- Bi-substituted 3C-SiC (F-43m) at a doping level of 1.8×10²¹ atoms/cm³ (3.7% of Si lattice positions), periodic array of neutral dopants, at the undoped r2SCAN lattice, no spin-orbit coupling: LAK on r²SCAN geometries (remark: the same calculation in HSE06 missed its lab check) theoretical change in the gap between the host-like VBM and CBM on doping -0.056 eV
- clean GaN(10-10), reaction NH3(g) → NH2* + H* (dissociative adsorption; NH2 goes to the Ga atom and H to the N atom) at two bonded surface atoms (bare Ga and bare N), 1.32 nm² cell: transition-state theory on rev-vdW-DF2//r²SCAN+rVV10 (remark: r2SCAN+rVV10 missed its lab check on barriers) log10 of the surface reaction rate constant in s⁻¹, starting from the adsorbed state, at 700 °C 9.5, log10 of the surface reaction rate constant in s⁻¹, starting from the adsorbed state, at 900 °C 10.1, log10 of the surface reaction rate constant in s⁻¹, starting from the adsorbed state, at 1100 °C 10.6
- amorphous InGaO_x (In/Ga = 1/5), O atom (bonded to 3 Ga; 2.88 Å from the defect) at an O vacancy holding one H (charge +1; as H on metal; the missing O was bonded to 1 In and 2 Ga; nearest metals Ga at 1.8 Å, In at 2.2 Å, Ga at 2.3 Å, Ga at 3.4 Å and Ga at 3.7 Å): DFT (r2SCAN) (remark: not checked against measurements; a learned potential made the glass; without the cell's charged background, about 0.2 eV higher per unit of positive charge; with the core hole its sign may differ) O 1s binding energy shift in the initial-state approximation, relative to the O mean in the pristine film -0.08 eV, O 1s BE shift (initial state only, same atom, defective minus pristine) 0.15 eV
- parallel bilayer of InSe in AbbA AbbA stacking, at +2% biaxial strain, sites lettered from the bottom, anions in capitals: optB86b-vdW (remark: not checked against measurements; sensitive to the choice of valence shells) total energy relative to the AbbA BccB-stacked bilayer 103.71 meV per unit cell, van der Waals gap (distance between facing atomic planes) 3.775 Å